Q: What does optB88-vdW//rev-vdW-DF2 give for surface decomposition of CH2CHNCH2* to CH2CNCH2* + H* on the Si termination of NiSi2(111) (remark: not checked against measurements)?
A: The ΔrE for separately adsorbed species is 0.66 eV.

Q: What does optB88-vdW//rev-vdW-DF2 give for the elementary step SiH2F2* → SiH2F* + F* on the Si-terminated (011) surface of MnP-type RhSi (axes b < a < c) (remark: not checked against measurements)?
A: The ΔrE for separately adsorbed species is -0.89 eV.

Q: What does HSE06-D3(BJ)//r²SCAN+rVV10 give for the etch step (*Ge)2(*GeH)SiH + F2(g) → (*Ge)2SiHF + *GeHF (F2 breaking the Si-Ge dimer bond) on Si0.5Ge0.5(100)-(2×1) with one H per dimer atom (Si site, starting bonds (Å): H 1.49, Ge 2.38, Ge 2.39, Ge 2.44, cell 1.22 nm²) (remark: not checked against measurements; one random arrangement of the alloy)?
A: The ΔE_rxn (separated reactants → product) is -6.90 eV and the ΔE (separated reactants → product, best site) is -7.05 eV.

Task: estimate the optB88-vdW//r²SCAN+rVV10 result for the reaction [CH2O]* + Mo(cht)(CO)3 → [CH2O]Mo(cht)(CO)2* + CO (Mo(cht)(CO)3 = tricarbonyl(cycloheptatriene)molybdenum) at a full inhibitor layer of trimethoxy(propyl)silane (bound by Si(nPr)(OMe)3 → SiC5H13O2* + CH2O* + ½ H2; 2.0 per nm²) on bare molybdenum(110) (in-plane cell area 1.54 nm²) (remark: not checked against measurements; a spectator ligand has slipped on or left its metal).
Answer: ΔE, separated reactants → adsorbed products 1.30 eV and overall reaction energy, separated reactants to separated products 2.39 eV

Task: estimate the optB88-vdW//rev-vdW-DF2 result for C2H2* → CHC* + H* on Al/Sc-terminated Al3Sc(111) (remark: not checked against measurements).
Answer: ΔrE for separately adsorbed species 0.35 eV

Q: What does optB88-vdW//rev-vdW-DF2 give for the surface reaction Ru(cyclo[CH2CHCHCHCHCH])_ads → Ru_ads + cyclo[CH2CHCHCHCHCH]_ads on Ru(0001) (remark: this method puts whole depositions too far uphill)?
A: The ΔrE for separately adsorbed species is -0.45 eV.

Q: What does ωB97M-V//r²SCAN+rVV10 give for the reaction OH* + EtOH → OEt* + H2O (EtOH = ethanol) on amorphous WO3 with 4.1 OH/nm² (model of the native oxide on W) (in-plane cell area 1.46 nm²) (remark: not checked against measurements; one patch of a glass that a learned potential made)?
A: The overall reaction energy, separated reactants to separated products is -0.18 eV.

Task: estimate the r²SCAN on r²SCAN+rVV10 geometries result for the reaction P-O + H2O → P-OH + H-O of one molecule with one P-O bond in PSG with a cation fraction P/(P + Si) of 1/9 (model Si32P4O74) (one site chosen for a low-lying TS, bond length 1.56 Å, attacked P neighbors: 4 O, leaving O neighbors: 1 P + 1 Si, P–O–Si angle: 153°) (remark: the same calculation in r2SCAN+rVV10 missed its lab check on reaction energies; the glass is a bond-switching model).
Answer: net reaction energy E_rxn (reference: molecule in vacuum and empty glass matrix, negative values favorable) 0.02 eV

Q: What does r²SCAN+rVV10//rev-vdW-DF2 give for the reaction Ir(acac)(CO)2* → Ir(CO)2* + acac* on Ir(111) (acac: acetylacetonate) (remark: this method puts whole depositions too far uphill)?
A: The ΔrE for separately adsorbed species is 0.35 eV.

Q: What does RPBE//rev-vdW-DF2 give for the reaction Ti(CH2)(CH3)Cp2* → Ti(CH3)Cp2* + CH2* on Si-terminated C54-TiSi2(111) (remark: this method puts whole depositions too far uphill)?
A: The ΔrE for separately adsorbed species is 0.18 eV.

Task: estimate the rev-vdW-DF2 result for dissociation of adsorbed cyclo[CCHCH2CHCHCH] into cyclo[CCHCHCHCHCH]* and H* on Co(0001) (remark: not checked against measurements).
Answer: ΔrE for separately adsorbed species -0.47 eV

Task: estimate the optB88-vdW//rev-vdW-DF2 result for the reaction C6H6* → cyclo[CCHCHCHCHCH]* + H* on Si-terminated tetragonal MoSi2(112) precovered with 16.9 Si per nm² (slab cell with a surface area of 1.24 nm²) (remark: not checked against measurements; the surface itself rearranges; the layer rearranges into a lower form than its reference; the layer has a lower arrangement that the search missed).
Answer: ΔrE for separately adsorbed species -0.80 eV